| compound | space group | case | method | remark | result | observed |
|---|---|---|---|---|---|---|
| CdHgSeTe | P3m1 | (11-20) slab, 8.8-Å-thick slab | PBEsol | - | electron affinity 4.03 eV | - |
| ZrOSe | P4/nmm | - | PBE | - | calculated largest energy gap near the Fermi level 0.605 eV; calculated HOMO-LUMO energy gap ΔEHL 0.605 eV | - |
| fluorite-type CoSi2 | Fm-3m | Pt substituting for Co, 1 in 8 | PBE | - | substitution energy E_sub 0.11 eV | - |
| Hf3TiC2N2 | P4mm | - | PET-OMAD-S (machine-learned potential) | - | bulk elastic modulus 244 GPa | - |
| Ba2SrSn3O9 | P4/mmm | - | PBEsol | - | lattice parameter a 4.105 Å; lattice constant c 12.31 Å | - |
| SnPtS2Se2 | Pm | - | PBE+D3(BJ) | doubtful: the gap is so narrow that the bands may be inverted | electron effective mass 0.66 m_e | - |
| W2MoS3Se3 | Cm | two-dimensional crystal, 2 monolayers | HSE06 | doubtful | IP 5.31 eV | - |
| Zn2SiO4 | Pbam | (010) slab, 14.0-Å-thick slab | r2SCAN+D3(BJ) | - | calculated minimum direct band gap 2.610 eV | bulk Zn2SiO4 (willemite, R-3): band gap = 5.4 eV |
| altaite (PbTe) | - | (001) slab, 12.9-Å-thick slab | rev-vdW-DF2 | doubtful: it includes the strain energy of another functional's geometry | surface energy per unit area 0.31 J/m2 | - |
| BaPt5 | P6/mmm | - | PBE | - | lattice parameter a 5.602 Å; lattice constant c 4.357 Å; calculated density 15.61 g/cm3; ⟨dNN⟩ 2.800 Å; average distance d_avg from Ba to the 18 nearest atoms 3.444 Å | a = 5.505, c = 4.337 Å (CaCu5 type, X-ray powder diffraction), density = 16.21 g/cm³ (CaCu5 type, X-ray density, X-ray powder diffraction) |
| AlBN2 | P3m1 | (11-20) surface, 8.6 Å film | PET-OMAD-S (machine-learned potential) | - | surface energy per unit area 0.99 J/m2 | - |
| TiPtCuAl3 | Amm2 | Zn at the Cu position (Zn_{Cu}), x_Zn = 25% | rev-vdW-DF2 | - | D(E) averaged from about 0.4 eV below to about 0.4 eV above EF 0.474 states/eV per atom | - |